DFT results

Crystal	Space group	Method	Volume [Å³ per atom]
EuIrPt	Imma	DFT-PBEsol	18.3